HfPd2Sn (Fm-3m), on the lattice of LiPd2Sn | BEEF-vdW (remark: without LO-TO splitting) | ω_max(Γ): 178 cm-1
BaPbTe2 (R-3m, no. 166) | GGA-PBEsol | mean atomic volume: 38 Å3/atom
ordered In0.5Al0.25Ga0.25Se (I-42m, no. 121) | PET-OMAD-S (machine-learned potential) | Γ-point frequency of the computational cell's topmost phonon branch: 378.7 cm-1 | E_mix (ref. InGaSe2 and InAlSe2, both I4/mcm): -0.069 meV/atom
Cs2PtS2 (Immm) | LDA | mean atomic volume: 27 Å3/atom
ordered W0.5Mo0.5Ge0.25Si1.75 (P4mm, no. 99) | PET-MAD-S 1.6 (machine-learned potential) | C44: 183.6 GPa | ν_H: 0.150 | longitudinal acoustic velocity (polycrystalline average): 7.085 km s⁻¹ | isotropic aggregate V_S: 4.545 km s⁻¹ | Debye characteristic temperature from elastic data: 623.9 K
Ta2V2AlSn (C2/m, no. 12) | OFR2 | density of states within about 0.4 eV of the Fermi energy: 0.784 states/eV per atom
Zn2InN (P63/mmc, no. 194), fixed Mg2InN cell | r²SCAN | ⟨d_NN⟩: 2.395 Å | mean distance d_avg of the 3 nearest atoms from the Zn site: 2.123 Å
BaAl2AgGe (I4mm) | HSE06 | density of states within about 0.2 eV of the Fermi energy: 0.269 states/eV per atom
ordered AlW0.5Mo0.5 (P4mm, no. 99) | r²SCAN | mean atomic volume: 15 Å3/atom
YSi2TaS8 (I-4m2, no. 119) | MACE-MPA-0 (machine-learned potential) | lowest ω_opt(Γ) (< 0 if imaginary): -40.67 cm-1
Ta5W3 (Cmmm, no. 65) | HSE06 | density of states within about 0.2 eV of the Fermi energy: 0.794 states/eV per atom
cubic perovskite yttrium orthoaluminate | TASK | harmonic average of the effective mass of holes over crystal directions: 0.775 mₑ
ZnSnBi2 (I-42d), +0.75% uniaxial strain along [001] | MS-PBEl | density of states within about 0.2 eV of the Fermi energy: 0.107 states/eV per atom
ordered Sn0.75Ge0.25S0.5Se1.5 (P3m1, no. 156), ε = +2.4% along [1-100], all other strain components zero | SevenNet-0+D3(BJ) (machine-learned potential) (remark: without LO-TO splitting) | ω_max(Γ): 269 cm-1
Ag2SbTe (P-6m2, no. 187) | GGA-PBEsol | bulk resistivity at room temperature: 19 μΩ·cm
HgPbSe2 (P-4m2, no. 115), +3% (110) biaxial strain | GGA-PBEsol | mean atomic volume: 34 Å3/atom